Q: What does Hartree-Fock give for BiCd<sub>9</sub>Mg<sub>6</sub>Se<sub>14</sub> (No. 8)?
A: The calculated energy of the lowest unoccupied state relative to the highest occupied state is 6.232 eV.